optB88-vdW run on LaAuAl in Imm2 finished: DOS within ~0.4 eV of E_F = 0.657 states/eV per atom
optB88-vdW run on FePt3B2 in Fmm2 (remark: doubtful: it includes the strain energy of another functional's geometry) finished: enthalpy of formation = 0.02 eV atom⁻¹
PBEsol+D3(BJ) run on ZnTlInSnP4 in I-4 finished: cell volume per atom = 23.4 Å3/atom
r²SCAN+SOC run on Ag4Zn2SnGeS8 in P1 finished: enthalpy of formation = -0.51 eV atom⁻¹
DFT (PBEsol) run on Al4PAsSb2 in P-4m2 finished: cell volume per atom = 25.2 Å3/atom
GFN1-xTB (tight binding) run on cubic MgTi2O4, (110) biaxial strain, ε = +3% finished: theoretical bandgap = 0.00 eV
DFT (PBEsol) run on PdAuZn in Cm, -0.75% biaxial strain in the (001) plane (remark: without LO-TO splitting) finished: maximum zone-center phonon frequency (no LO-TO splitting) = 201 cm-1
DFT (PBEsol) run on rock-salt LaSe in Fm-3m (remark: without LO-TO splitting) finished: maximum zone-center phonon frequency (no LO-TO splitting) = 188 cm-1